Relaxed structures from a DFT study of C on Si's site near the interface of nitrided SiO2 on the polar faces of 4H-SiC

They can include metastable forms and reference structures, such as a clean host or a free molecule. Learned potentials proposed many of the starting structures, and made any amorphous part.

A periodic cell (C84H3N13O62Si121, charge +1, net moment 1 μB), relaxed in r2SCAN:
283
Lattice="11.0972 0 0 -0.4268 11.089 0 -0.4669 -0.38 26.8402" pbc="T T T"
C 7.987 0.699 0.551
C 2.024 2.057 0.726
C 3.282 7.291 0.703
C 0.207 7.946 0.685
C 10.126 2.936 0.806
C 6.34 6.516 0.767
N 5.004 1.378 0.93
C 1.209 5.061 0.879
N 8.374 8.785 0.893
N 5.41 9.569 0.882
N 10.544 10.971 0.901
N 7.093 3.608 0.978
N 4.19 4.284 0.984
N 9.247 5.825 1.023
N 2.449 10.251 0.956
Si 9.727 1.13 1.315
Si 6.681 1.901 1.349
Si 5.027 7.857 1.286
Si 1.988 8.557 1.344
Si 10.046 9.29 1.283
Si 7.109 10.009 1.262
Si 1.574 0.322 1.37
Si 3.755 2.587 1.365
Si 0.76 3.331 1.43
Si 8.775 4.133 1.433
Si 5.841 4.776 1.44
Si 2.941 5.515 1.431
Si 8.052 7.08 1.418
Si 4.141 10.76 1.365
Si -0.165 6.255 1.479
C 9.686 1.119 3.232
C 6.712 1.853 3.244
C 4.989 7.774 3.205
C 10.126 9.238 3.188
C 7.142 10.026 3.206
C 1.571 0.368 3.272
C 3.711 2.588 3.266
C 0.742 3.337 3.3
C 8.831 4.083 3.304
C 5.858 4.829 3.31
C 2.88 5.565 3.301
C -0.129 6.301 3.339
C 7.989 7.064 3.303
C 1.979 8.504 3.251
C 4.146 10.733 3.256
Si 6.285 0.138 3.879
Si 3.283 0.863 3.894
Si 0.298 1.608 3.891
Si 8.409 2.344 3.889
Si 5.428 3.087 3.898
Si 2.452 3.829 3.913
Si 10.542 4.569 3.924
Si 7.563 5.331 3.923
Si 4.582 6.063 3.906
Si 1.588 6.788 3.915
Si 9.697 7.581 3.936
Si 6.695 8.299 3.867
Si 3.7 9.011 3.867
Si 0.679 9.731 3.905
Si 8.865 10.459 3.874
C 6.308 0.123 5.781
C 3.275 0.845 5.789
C 0.302 1.62 5.782
C 8.427 2.318 5.783
C 5.438 3.087 5.789
C 2.449 3.833 5.798
C 10.541 4.603 5.803
C 7.585 5.34 5.804
C 4.581 6.062 5.794
C 1.59 6.788 5.803
C 6.68 8.28 5.774
C 3.674 9.01 5.774
C 0.532 9.683 5.841
C 8.978 10.343 5.823
C 9.733 7.734 5.857
Si 1.543 0.346 6.402
Si 9.718 1.064 6.397
Si 6.717 1.849 6.413
Si 3.724 2.588 6.408
Si 0.735 3.351 6.406
Si 8.843 4.073 6.404
Si 5.864 4.828 6.418
Si 2.88 5.56 6.414
Si -0.131 6.353 6.414
Si 8.001 7.088 6.421
Si 4.977 7.784 6.417
Si 1.957 8.514 6.428
C 10.12 9.251 6.412
Si 7.174 9.971 6.41
Si 4.152 10.719 6.41
C 10.116 9.26 8.095
C 1.585 0.368 8.275
C 9.689 1.105 8.268
C 6.707 1.862 8.302
C 3.733 2.602 8.286
C 0.735 3.342 8.285
C 8.827 4.086 8.275
C 5.85 4.822 8.306
C 2.878 5.563 8.292
C -0.135 6.31 8.283
C 7.978 7.044 8.305
C 4.987 7.779 8.306
C 2.004 8.513 8.316
C 7.125 9.994 8.296
C 4.142 10.727 8.306
Si -0.119 -0.125 8.881
Si 7.989 0.626 8.928
Si 5 1.364 8.938
Si 2.035 2.08 8.884
Si 10.097 2.835 8.863
Si 7.134 3.59 8.934
Si 4.148 4.325 8.946
Si 1.167 5.097 8.888
Si 9.268 5.803 8.927
Si 6.272 6.547 8.94
Si 0.28 8.034 8.901
Si 8.431 8.774 8.886
Si 5.423 9.492 8.944
Si 2.433 10.235 8.949
Si 3.287 7.278 8.956
C 2.044 2.07 10.744
C 10.086 2.836 10.71
C 1.164 5.112 10.747
C -0.113 -0.111 10.801
C 7.986 0.636 10.822
C 4.992 1.369 10.83
C 7.138 3.6 10.826
C 9.27 5.801 10.825
C 6.274 6.549 10.833
C 0.268 8.031 10.823
C 8.43 8.785 10.794
C 5.415 9.485 10.841
C 4.146 4.331 10.853
C 3.277 7.273 10.858
C 2.426 10.233 10.856
Si 0.728 3.341 11.152
Si 9.708 1.141 11.425
Si 6.698 1.877 11.444
Si 8.864 4.067 11.44
Si 7.992 7.056 11.425
Si 7.123 10.002 11.444
Si 1.584 0.394 11.492
Si 3.701 2.605 11.467
Si 5.863 4.827 11.482
Si 2.841 5.545 11.495
Si -0.126 6.287 11.479
Si 4.983 7.756 11.496
Si 1.975 8.502 11.477
Si 10.116 9.285 11.468
Si 4.14 10.73 11.464
C 0.738 3.331 12.875
C 9.729 1.17 13.323
C 6.686 1.886 13.308
C 8 7.065 13.289
C 7.113 10.009 13.33
C 4.138 10.715 13.349
C 3.69 2.614 13.371
C 8.904 4.052 13.354
C 5.906 4.835 13.392
C 2.825 5.506 13.429
C -0.127 6.259 13.434
C 4.968 7.725 13.414
C 1.963 8.488 13.36
C 10.113 9.316 13.374
C 1.591 0.418 13.482
Si 6.256 0.162 13.949
Si 0.357 1.842 13.899
Si 8.408 2.36 13.927
Si 2.212 3.74 13.898
Si -0.373 4.388 13.905
Si 7.664 5.338 13.924
Si 3.679 8.987 13.928
Si 8.804 10.556 13.943
Si 3.333 0.891 14.01
Si 5.424 3.131 13.998
Si 9.675 7.59 13.957
Si 6.699 8.268 13.97
Si 4.552 5.966 14.064
Si 1.565 6.739 14.088
Si 0.715 9.747 14.071
C 0.732 3.302 15.198
O 7.955 5.464 15.534
H 6.714 8.263 15.45
O 3.479 8.951 15.548
O 3.64 0.971 15.632
O 8.396 2.189 15.563
O 8.555 10.74 15.575
N 6.303 0.411 15.69
O 4.552 5.68 15.7
N 9.502 7.787 15.665
N 5.379 3.106 15.755
N 0.732 9.438 15.814
N 1.633 6.806 15.862
Si 7.926 0.754 16.2
Si 5.058 1.466 16.302
H 0.715 3.276 16.287
Si 2.13 8.45 16.301
Si 8.99 6.33 16.434
Si 5.018 4.499 16.743
O 10.364 5.454 16.69
Si -0.627 8.789 16.702
Si 0.613 6.265 17.184
O 6.137 5.176 17.71
O 0.029 7.695 17.72
O 7.919 0.867 17.776
O 3.923 3.935 17.838
O 8.231 6.779 17.756
O 2.59 8.44 17.825
O 9.754 9.701 17.828
O 4.909 1.521 17.916
Si 6.883 6.352 18.531
O 1.161 5.664 18.607
O 5.963 7.677 18.689
O 0.292 0.65 18.823
Si 4 2.594 18.766
O 2.518 1.995 18.974
Si 10.014 10.477 19.223
Si 7.624 0.388 19.286
O 6.034 10.34 19.329
Si 2.473 8.86 19.369
O 2.087 10.429 19.39
Si 1.726 0.745 19.579
Si 5.542 8.835 19.745
O 9.01 -0.229 19.798
O 7.444 5.81 19.937
Si 0.688 6.378 20.033
O 3.953 8.77 19.997
O 7.409 1.74 20.14
O 10.147 6.217 20.122
O 1.434 7.84 20.093
O 4.629 2.814 20.229
O -0.374 9.808 20.558
Si 8.811 5.519 20.758
O 8.934 3.892 20.869
O 6.233 8.44 21.145
O 1.411 0.867 21.178
Si 7.924 2.71 21.346
O 1.203 5.653 21.394
Si 5.135 2.619 21.75
Si 0.209 10.669 21.831
O 6.555 3.387 21.913
O 5.442 1.073 22.156
O 8.573 6.136 22.225
O 7.591 10.422 22.16
O 8.655 1.831 22.5
Si 6.602 9.201 22.505
O 10.524 0.031 22.779
O 3.998 3.121 22.769
O 1.264 9.902 22.797
Si 8.969 0.321 23
Si 1.302 5.777 22.998
O 5.303 9.804 23.248
Si 5.277 0.235 23.531
Si 7.73 6.61 23.497
O 2.354 6.917 23.453
O 7.331 8.161 23.461
O 1.839 4.369 23.554
O 6.399 5.703 23.68
O -0.091 6.118 23.736
O 3.716 0.228 23.868
Si 3.192 3.66 24.049
Si 2.036 10.357 24.155
O 8.621 0.006 24.57
O 4.591 7.317 24.725
O 6.135 0.86 24.781
O 4.2 4.681 24.803
Si 5.301 5.86 24.843
O 8.641 6.538 24.813
Si 2.993 7.526 24.797
O 2.574 9.061 24.936
O 1.507 0.128 25.13
O 2.651 2.535 25.084
Si 10.128 6.046 25.092
O -0.054 2.157 25.216
O 8.266 2.363 25.355
Si 7.599 0.859 25.507
O 9.978 4.467 25.474
Si 1.425 1.649 25.682
Si 9.732 2.906 25.822
O 2.516 6.71 26.133
O -0.281 7.137 26.123
O 6.141 5.863 26.223
H 0.779 4.693 26.629

A periodic cell (C84H3N13O62Si121, charge +1, net moment 1 μB), relaxed in r2SCAN:
283
Lattice="11.0972 0 0 -0.4268 11.089 0 -0.4669 -0.38 26.8402" pbc="T T T"
C 7.988 0.687 0.559
C 2.023 2.04 0.727
C 3.28 7.283 0.716
C 0.202 7.933 0.687
C 10.127 2.921 0.81
C 6.333 6.5 0.758
N 5.004 1.364 0.937
C 1.215 5.042 0.864
N 8.371 8.772 0.896
N 5.415 9.559 0.898
N 10.542 10.953 0.915
N 7.09 3.592 0.981
N 4.187 4.27 0.983
N 9.244 5.807 1.014
N 2.45 10.238 0.967
Si 9.727 1.117 1.321
Si 5.025 7.843 1.29
Si 10.042 9.271 1.287
Si 7.114 9.999 1.271
Si 1.575 0.308 1.375
Si 6.68 1.888 1.356
Si 3.753 2.574 1.367
Si 0.763 3.317 1.427
Si 8.772 4.118 1.433
Si 5.836 4.762 1.438
Si 2.941 5.503 1.43
Si 8.04 7.058 1.398
Si 1.982 8.546 1.355
Si 4.143 10.748 1.376
Si -0.16 6.231 1.456
C 9.69 1.107 3.243
C 4.984 7.767 3.212
C 10.118 9.209 3.208
C 7.152 10.016 3.229
C 1.568 0.356 3.282
C 6.711 1.841 3.251
C 3.708 2.576 3.268
C 0.746 3.323 3.298
C 8.829 4.069 3.305
C 5.848 4.813 3.307
C 2.877 5.557 3.302
C -0.119 6.269 3.309
C 7.965 7.038 3.274
C 1.968 8.501 3.274
C 4.147 10.723 3.267
Si 6.288 0.126 3.89
Si 3.286 0.854 3.898
Si 0.303 1.602 3.892
Si 8.408 2.332 3.891
Si 5.424 3.074 3.901
Si 2.453 3.821 3.915
Si 10.544 4.548 3.918
Si 7.55 5.309 3.917
Si 4.579 6.053 3.908
Si 1.582 6.776 3.914
Si 9.68 7.512 3.882
Si 6.695 8.284 3.867
Si 3.697 9.001 3.876
Si 0.665 9.728 3.911
Si 8.883 10.449 3.881
C 9.642 7.388 5.737
C 6.319 0.114 5.792
C 3.287 0.847 5.794
C 0.31 1.615 5.788
C 8.42 2.314 5.787
C 5.431 3.074 5.792
C 2.451 3.833 5.801
C 10.548 4.555 5.8
C 7.55 5.297 5.8
C 4.578 6.06 5.796
C 1.578 6.79 5.804
C 6.685 8.275 5.777
C 3.663 9.01 5.784
C 0.501 9.711 5.883
C 9.024 10.347 5.867
Si 1.574 0.395 6.426
Si 9.724 1.122 6.422
Si 6.71 1.846 6.424
Si 3.725 2.594 6.418
Si 0.747 3.345 6.416
Si 8.837 4.07 6.408
Si 5.843 4.812 6.425
Si 2.878 5.565 6.42
Si -0.121 6.291 6.417
Si 7.953 7.034 6.422
Si 4.971 7.784 6.423
Si 7.175 9.965 6.436
Si 4.156 10.716 6.422
Si 1.952 8.511 6.452
C 10.207 9.603 6.542
C 10.129 9.309 8.07
C 1.593 0.38 8.288
C 9.692 1.119 8.282
C 6.709 1.869 8.309
C 3.737 2.609 8.293
C 0.739 3.348 8.292
C 8.829 4.095 8.277
C 5.85 4.827 8.31
C 2.88 5.569 8.296
C -0.134 6.321 8.281
C 7.984 7.053 8.302
C 4.991 7.785 8.31
C 2.015 8.521 8.326
C 7.123 10.005 8.307
C 4.146 10.734 8.314
Si -0.104 -0.064 8.924
Si 7.984 0.641 8.943
Si 5.002 1.374 8.947
Si 2.044 2.1 8.901
Si 10.098 2.86 8.878
Si 7.132 3.601 8.941
Si 1.169 5.11 8.898
Si 9.268 5.813 8.93
Si 6.271 6.555 8.947
Si 0.296 8.047 8.894
Si 8.421 8.793 8.879
Si 4.148 4.335 8.955
Si 3.293 7.282 8.964
Si 5.419 9.499 8.954
Si 2.442 10.246 8.963
C 10.091 2.848 10.72
C -0.107 -0.095 10.819
C 7.991 0.646 10.829
C 4.997 1.377 10.838
C 2.048 2.081 10.755
C 7.142 3.608 10.832
C 1.168 5.121 10.752
C 9.274 5.809 10.825
C 6.278 6.557 10.836
C 0.271 8.044 10.815
C 8.439 8.795 10.786
C 5.42 9.493 10.847
C 4.149 4.339 10.859
C 3.281 7.281 10.863
C 2.431 10.242 10.864
Si 0.736 3.349 11.162
Si 9.71 1.155 11.437
Si 6.703 1.885 11.45
Si 8.868 4.076 11.446
Si 7.998 7.062 11.423
Si 7.13 10.008 11.445
Si 1.597 0.405 11.505
Si 3.71 2.612 11.474
Si 5.869 4.833 11.486
Si 2.848 5.552 11.5
Si -0.121 6.294 11.478
Si 4.989 7.761 11.5
Si 1.983 8.508 11.478
Si 10.122 9.291 11.47
Si 4.148 10.737 11.47
C 0.739 3.342 12.883
C 9.733 1.18 13.331
C 6.69 1.894 13.314
C 8.004 7.075 13.287
C 7.119 10.017 13.331
C 3.693 2.622 13.378
C 8.905 4.063 13.36
C 5.908 4.843 13.396
C 2.828 5.515 13.432
C -0.125 6.271 13.433
C 4.971 7.733 13.417
C 1.966 8.496 13.361
C 10.117 9.324 13.374
C 4.142 10.722 13.354
C 1.595 0.428 13.49
Si 0.363 1.852 13.905
Si 8.412 2.369 13.932
Si 2.218 3.749 13.901
Si -0.37 4.399 13.907
Si 7.665 5.347 13.924
Si 3.684 8.993 13.929
Si 8.809 10.563 13.944
Si 6.262 0.169 13.95
Si 3.34 0.898 14.014
Si 5.429 3.138 14.001
Si 9.679 7.598 13.956
Si 6.704 8.275 13.97
Si 4.555 5.973 14.066
Si 1.569 6.746 14.086
Si 0.72 9.754 14.071
C 0.738 3.313 15.203
H 6.721 8.27 15.45
O 7.952 5.478 15.535
O 3.482 8.955 15.549
O 3.644 0.975 15.636
O 8.4 2.196 15.569
O 8.561 10.745 15.578
N 6.309 0.416 15.692
O 4.553 5.685 15.702
N 9.504 7.796 15.665
N 5.383 3.111 15.758
N 0.736 9.443 15.816
N 1.633 6.811 15.861
Si 7.931 0.759 16.203
Si 5.064 1.471 16.304
H 0.72 3.287 16.292
Si 2.133 8.453 16.301
Si 8.989 6.341 16.434
Si 5.019 4.503 16.744
O 10.361 5.462 16.689
Si -0.624 8.796 16.702
Si 0.612 6.27 17.181
O 6.138 5.18 17.711
O 0.03 7.701 17.721
O 7.922 0.869 17.781
O 3.926 3.937 17.843
O 8.231 6.788 17.759
O 2.595 8.437 17.825
O 9.759 9.709 17.829
O 4.913 1.522 17.919
Si 6.883 6.356 18.531
O 1.158 5.666 18.605
O 5.961 7.679 18.694
O 0.285 0.66 18.836
Si 4.003 2.594 18.766
O 2.52 1.996 18.975
Si 10.013 10.48 19.226
Si 7.623 0.386 19.288
O 6.03 10.342 19.332
Si 2.472 8.861 19.367
O 2.08 10.429 19.381
Si 1.726 0.747 19.58
Si 5.539 8.838 19.748
O 9.005 -0.239 19.802
O 7.443 5.81 19.936
Si 0.686 6.379 20.03
O 3.95 8.776 20.001
O 7.411 1.736 20.147
O 10.146 6.217 20.125
O 1.433 7.84 20.094
O 4.631 2.807 20.231
O -0.374 9.809 20.561
Si 8.809 5.518 20.758
O 8.931 3.891 20.875
O 6.231 8.441 21.148
O 1.419 0.865 21.182
Si 7.922 2.708 21.352
O 1.2 5.654 21.393
Si 5.133 2.612 21.752
Si 0.211 10.669 21.831
O 6.551 3.381 21.92
O 5.441 1.067 22.163
O 8.567 6.134 22.225
O 7.59 10.421 22.169
O 8.654 1.831 22.509
Si 6.602 9.198 22.51
O 10.526 0.033 22.78
O 3.989 3.11 22.767
O 1.263 9.897 22.798
Si 8.972 0.321 23.004
Si 1.292 5.769 22.997
O 5.302 9.798 23.256
Si 5.276 0.228 23.536
O 1.824 4.357 23.548
Si 7.72 6.604 23.494
O 2.343 6.906 23.464
O 7.331 8.158 23.465
O 6.383 5.704 23.669
O -0.103 6.11 23.733
O 3.715 0.222 23.877
Si 3.179 3.652 24.043
Si 2.034 10.349 24.156
O 8.627 0.004 24.577
O 4.58 7.312 24.733
O 6.134 0.849 24.79
O 4.182 4.678 24.794
Si 5.286 5.853 24.834
O 8.626 6.516 24.815
Si 2.981 7.518 24.805
O 2.567 9.054 24.941
O 1.503 0.116 25.134
O 2.643 2.528 25.083
Si 10.119 6.036 25.089
O -0.059 2.144 25.22
O 8.26 2.357 25.364
Si 7.598 0.85 25.511
O 9.978 4.456 25.476
Si 1.421 1.637 25.682
Si 9.729 2.896 25.824
O 2.503 6.71 26.145
O -0.294 7.13 26.121
O 6.126 5.839 26.213
H 0.797 4.664 26.614

A periodic cell (C84H3N13O62Si121, charge +2), relaxed in r2SCAN:
283
Lattice="11.0972 0 0 -0.4268 11.089 0 -0.4669 -0.38 26.8402" pbc="T T T"
C 7.986 0.701 0.551
C 2.022 2.058 0.727
C 3.277 7.284 0.692
C 0.21 7.941 0.677
C 10.125 2.938 0.806
C 6.335 6.515 0.763
N 5.003 1.379 0.932
C 1.206 5.059 0.881
N 8.375 8.787 0.896
N 5.409 9.572 0.884
N 10.543 10.973 0.904
N 7.09 3.609 0.98
N 4.187 4.283 0.987
N 9.244 5.826 1.026
N 2.449 10.255 0.959
Si 9.723 1.134 1.311
Si 6.681 1.901 1.346
Si 5.027 7.865 1.284
Si 1.988 8.568 1.345
Si 10.045 9.296 1.28
Si 7.11 10.015 1.256
Si 1.573 0.327 1.367
Si 3.752 2.586 1.362
Si 0.758 3.329 1.428
Si 8.773 4.132 1.431
Si 5.837 4.774 1.439
Si 2.938 5.509 1.431
Si 8.053 7.082 1.417
Si 4.141 10.765 1.364
Si -0.167 6.251 1.478
C 9.686 1.118 3.231
C 6.712 1.853 3.244
C 4.986 7.774 3.202
C 1.98 8.502 3.248
C 10.127 9.236 3.188
C 7.142 10.026 3.205
C 1.571 0.368 3.274
C 3.711 2.587 3.267
C 0.741 3.337 3.301
C 8.83 4.083 3.304
C 5.857 4.828 3.31
C 2.878 5.564 3.303
C -0.131 6.301 3.339
C 7.986 7.064 3.304
C 4.146 10.734 3.257
Si 6.284 0.14 3.88
Si 3.282 0.865 3.896
Si 0.296 1.61 3.891
Si 8.407 2.345 3.889
Si 5.426 3.087 3.898
Si 2.45 3.828 3.914
Si 10.54 4.568 3.923
Si 7.561 5.33 3.923
Si 4.58 6.063 3.906
Si 1.586 6.787 3.915
Si 9.696 7.581 3.937
Si 6.694 8.301 3.868
Si 3.7 9.015 3.869
Si 0.677 9.735 3.906
Si 8.863 10.462 3.872
C 6.308 0.122 5.782
C 3.276 0.844 5.791
C 0.302 1.618 5.783
C 8.427 2.316 5.783
C 5.439 3.086 5.79
C 2.449 3.832 5.799
C 10.541 4.601 5.803
C 7.585 5.338 5.804
C 4.581 6.061 5.795
C 1.589 6.788 5.804
C 6.679 8.278 5.775
C 3.675 9.009 5.776
C 0.531 9.681 5.844
C 8.978 10.341 5.822
C 9.733 7.734 5.859
Si 1.545 0.346 6.405
Si 9.719 1.062 6.398
Si 6.718 1.847 6.415
Si 3.725 2.587 6.41
Si 0.737 3.349 6.407
Si 8.844 4.07 6.404
Si 5.865 4.826 6.419
Si 2.881 5.557 6.416
Si -0.129 6.349 6.416
Si 8.001 7.085 6.423
Si 4.978 7.78 6.419
Si 1.959 8.511 6.431
C 10.121 9.247 6.415
Si 7.174 9.968 6.411
Si 4.153 10.717 6.413
C 10.116 9.258 8.096
C 1.585 0.365 8.278
C 9.689 1.102 8.269
C 6.707 1.86 8.304
C 3.733 2.601 8.289
C 0.734 3.34 8.286
C 8.827 4.084 8.276
C 5.85 4.821 8.307
C 2.878 5.561 8.293
C -0.136 6.309 8.284
C 7.977 7.042 8.306
C 4.987 7.777 8.308
C 2.004 8.512 8.319
C 7.126 9.992 8.297
C 4.143 10.725 8.308
Si 7.989 0.622 8.932
Si 5.002 1.361 8.942
Si 2.037 2.078 8.889
Si 10.098 2.832 8.866
Si 7.135 3.588 8.938
Si 4.15 4.323 8.95
Si 1.169 5.095 8.892
Si 9.269 5.799 8.93
Si 6.273 6.543 8.944
Si 0.282 8.03 8.906
Si 8.432 8.77 8.89
Si 5.424 9.488 8.948
Si -0.545 10.961 8.885
Si 3.289 7.275 8.96
Si 2.435 10.233 8.955
C 2.045 2.067 10.749
C 10.085 2.834 10.712
C 1.164 5.112 10.748
C -0.112 -0.113 10.804
C 7.986 0.634 10.824
C 4.992 1.367 10.833
C 7.138 3.599 10.829
C 9.271 5.799 10.826
C 6.274 6.547 10.835
C 0.268 8.029 10.825
C 8.431 8.784 10.796
C 5.416 9.483 10.843
C 4.147 4.33 10.855
C 3.278 7.271 10.861
C 2.426 10.231 10.859
Si 0.724 3.342 11.156
Si 9.707 1.141 11.431
Si 8.862 4.067 11.446
Si 7.991 7.055 11.431
Si 1.582 0.393 11.502
Si 6.697 1.878 11.451
Si 3.701 2.605 11.475
Si 5.862 4.827 11.49
Si 2.84 5.544 11.502
Si -0.128 6.286 11.487
Si 4.982 7.754 11.504
Si 1.974 8.501 11.484
Si 10.115 9.284 11.475
Si 7.122 10.001 11.451
Si 4.139 10.73 11.472
C 0.742 3.325 12.878
C 9.731 1.167 13.326
C 6.687 1.884 13.312
C 8.002 7.063 13.292
C 7.114 10.006 13.334
C 3.693 2.613 13.376
C 8.906 4.048 13.357
C 5.908 4.832 13.396
C 2.827 5.503 13.432
C -0.125 6.254 13.436
C 4.97 7.722 13.417
C 1.965 8.484 13.363
C 10.114 9.313 13.378
C 4.139 10.712 13.354
C 1.592 0.414 13.486
Si 0.356 1.84 13.908
Si 8.408 2.358 13.936
Si 2.211 3.738 13.907
Si -0.373 4.386 13.916
Si 7.664 5.337 13.932
Si 3.679 8.985 13.936
Si 6.256 0.161 13.96
Si 3.333 0.889 14.02
Si 5.425 3.131 14.01
Si 9.675 7.59 13.967
Si 6.7 8.266 13.98
Si 8.804 10.554 13.952
Si 4.551 5.965 14.074
Si 1.565 6.737 14.098
Si 0.716 9.744 14.082
C 0.732 3.3 15.204
O 7.957 5.463 15.538
H 6.713 8.26 15.458
O 3.641 0.97 15.637
O 8.398 2.187 15.569
O 3.48 8.948 15.553
O 8.555 10.739 15.581
N 6.304 0.412 15.696
O 4.551 5.677 15.704
N 9.501 7.787 15.671
N 5.38 3.106 15.761
N 0.735 9.432 15.819
N 1.635 6.801 15.865
Si 7.928 0.753 16.213
Si 5.059 1.466 16.314
H 0.714 3.274 16.292
Si 2.134 8.443 16.312
Si 8.99 6.328 16.444
O 10.365 5.452 16.686
Si -0.626 8.787 16.712
Si 5.019 4.5 16.756
Si 0.614 6.259 17.191
O 6.138 5.18 17.715
O 0.031 7.691 17.722
O 7.917 0.868 17.786
O 3.921 3.932 17.843
O 8.23 6.779 17.762
O 2.598 8.423 17.831
O 9.759 9.704 17.832
O 4.909 1.521 17.924
Si 6.882 6.356 18.542
O 1.161 5.657 18.61
O 5.961 7.68 18.696
O 0.282 0.655 18.838
Si 3.997 2.593 18.774
O 2.516 1.991 18.972
Si 10.012 10.475 19.233
Si 7.621 0.385 19.297
O 6.025 10.344 19.332
Si 2.472 8.856 19.374
O 2.076 10.422 19.371
Si 1.724 0.741 19.58
O 9.002 -0.248 19.802
Si 5.538 8.838 19.753
O 7.445 5.814 19.946
Si 0.69 6.373 20.037
O 3.949 8.774 20.007
O 10.15 6.214 20.126
O 1.433 7.834 20.096
O 7.413 1.736 20.151
O 4.626 2.813 20.235
O -0.374 9.805 20.565
Si 8.813 5.519 20.764
O 8.934 3.893 20.876
O 1.425 0.857 21.182
O 6.233 8.445 21.151
Si 7.924 2.711 21.354
O 1.208 5.646 21.396
Si 5.134 2.618 21.755
Si 0.212 10.667 21.835
O 6.553 3.385 21.92
O 5.435 1.071 22.16
O 8.58 6.137 22.233
O 7.588 10.43 22.171
O 8.657 1.838 22.512
Si 6.603 9.206 22.511
O 10.529 0.037 22.782
O 3.999 3.122 22.776
O 1.262 9.896 22.807
Si 8.975 0.327 23.004
Si 1.309 5.774 22.998
O 5.302 9.802 23.259
Si 5.274 0.232 23.534
Si 7.734 6.617 23.499
O 2.364 6.914 23.452
O 7.335 8.167 23.467
O 1.841 4.371 23.568
O 6.403 5.709 23.685
O -0.082 6.126 23.739
O 3.715 0.223 23.884
Si 3.195 3.66 24.055
Si 2.032 10.354 24.162
O 8.631 0.014 24.578
O 6.134 0.861 24.785
O 4.203 4.681 24.813
Si 5.303 5.859 24.843
O 8.645 6.544 24.82
O 4.591 7.317 24.75
Si 2.994 7.529 24.794
O 2.562 9.056 24.951
O 1.504 0.126 25.14
O 2.654 2.536 25.093
Si 10.131 6.047 25.085
O -0.054 2.16 25.218
O 8.261 2.373 25.361
Si 7.599 0.865 25.501
O 9.983 4.473 25.481
Si 1.424 1.65 25.679
Si 9.731 2.91 25.818
O 2.512 6.705 26.137
O -0.275 7.146 26.125
O 6.146 5.864 26.228
H 0.778 4.689 26.63
